Calculated properties

PBEsol ΔSCF on r2SCAN+rVV10 geometries run on monoclinic HfO2 with a fluorinated (001) face carrying bridging fluorine at an areal density of 7.6 nm⁻², surface Hf atom (bonded to 4 O and 2 F, and to F of the adsorbate; 0.9 Å below the adsorbate-free surface's top heavy atom) beside intact adsorbed SiF4, coverage 0.95 per nm² (remark: its lab check passed, but had no case like this; one of several forms of this termination; the surface is metastable, as it has a lower form; at best metastable, as a reacted form is lower; less sure for a transition metal in a compound) finished: Hf 4f7/2 binding energy shift relative to the substrate peak = 0.39 eV